We ran GGA-PBE on CoPdSi₂ (space group P2₁/m, No. 11) and found that its energy of formation is -0.5 eV per atom. When Co₄GeP (space group P-6m2, No. 187) is calculated with GGA-PBE, the energy of formation is -0.2 eV per atom. When VSSe (space group P-3m1, No. 164) is calculated with GGA-PBE (remark: doubtful: it includes the strain energy of another functional's geometry), the energy of formation is -0.8 eV per atom. We ran r²SCAN on ZnSiO3 (space group Cm) (remark: doubtful: it includes the strain energy of another functional's geometry) and found that its energy of formation is -2.2 eV per atom. Experimentally, ZnSiO3 (phase not stated) has a formation enthalpy of -1263 kJ/mol (298 K). We ran PET-OMAD-S (machine-learned potential) on TiTa2Si6 (space group C222) and found that its energy of formation is -0.6 eV per atom. When Ag₄Bi (space group Ccce, No. 68) is calculated with GGA-PBE, the energy of formation is 0.1 eV per atom. When CdZnAs4 (space group F222) is calculated with PET-OMat-S (machine-learned potential), the energy of formation is -0.1 eV per atom. We ran GGA-PBEsol on SnSrFeBiO₆ (space group F-43m, No. 216) (remark: not the ground state) and found that its energy of formation is -1.5 eV per atom. When AuAgAl (space group R3m, No. 160) is calculated with GGA-PBEsol, the energy of formation is -0.2 eV per atom. We ran PET-OMAD-S (machine-learned potential) on ScSnSe₂I (space group I-4m2, No. 119) and found that its energy of formation is -0.9 eV per atom. When ordered GeS₀.₂₅Se₀.₂₅Te₀.₅ (space group P2/m, No. 10) is calculated with r²SCAN (remark: doubtful: it includes the strain energy of another functional's geometry), the energy of formation is 0.0 eV per atom. When Zr₂PbSiO₈ (space group I-4, No. 82) is calculated with MACE-MPA-0+D3(BJ) (machine-learned potential), the energy of formation is -2.8 eV per atom. When NaAg₂BiS₄ (space group I-42m, No. 121) is calculated with SevenNet-l3i5 (machine-learned potential), the energy of formation is -0.2 eV per atom. We ran r²SCAN+rVV10 on ordered In₀.₅Ga₀.₅Se (space group P6₃mc, No. 186) (remark: doubtful: it includes the strain energy of another functional's geometry) and found that its energy of formation is -0.6 eV per atom. We ran PBE+U on KCa₂V₃O₁₀ (space group P4/mmm, No. 123) and found that its energy of formation is -2.7 eV per atom. We ran GGA-PBE on CaF2 (space group Pnma) (remark: doubtful: it includes the strain energy of another functional's geometry) and found that its energy of formation is -3.9 eV per atom. When CaF2 (fluorite, Fm-3m) is measured, the formation enthalpy is -1219.6 kJ/mol, or -4.2134 eV/atom (298.15 K).